Formula	Symmetry	Case	Theory	Remark	Top optical phonon [cm-1]
SnVAsO6	P312, trigonal	-	r²SCAN	not the ground state; without LO-TO splitting	704
Ba2LaTaSe6	R-3, rhombohedral	-	r2SCAN+D3(BJ)	without LO-TO splitting	255
CoGeN2	P6_3/mmc, hexagonal	-	PET-OMat-S (machine-learned potential)	without LO-TO splitting	670
In4BiSb2Se	I-42m, tetragonal	biaxially strained by +2% in the (100) plane	DFT-LDA	without LO-TO splitting	171
W2Al	P-3m1, trigonal	-	BEEF-vdW	without LO-TO splitting	305
ordered SrRu2Si1.5Ge0.5	Amm2, orthorhombic	-	MACE-MPA-0 (machine-learned potential)	without LO-TO splitting	366
Ba2CaZn3O3S3	R3, rhombohedral	biaxially strained by -1.5% in the (0001) plane	GGA-PBEsol	without LO-TO splitting	537
RbCeS2	R-3m, rhombohedral	-	BEEF-vdW	without LO-TO splitting	238
NaMoCl6	R-3, rhombohedral	under uniaxial strain of +3% in the [0001] direction, other dimensions fixed	r²SCAN	without LO-TO splitting	358
TiNbAu	P4/nmm, tetragonal	+2.4% [100] uniaxial strain	MACE-MPA-0 (machine-learned potential)	without LO-TO splitting	224
ordered AuGa0.5Al0.5Se2	I-42m, tetragonal	-	GGA-PBEsol	without LO-TO splitting	337
BaPdZn2	R-3m, rhombohedral	-	HSE12s+SOC	without LO-TO splitting	163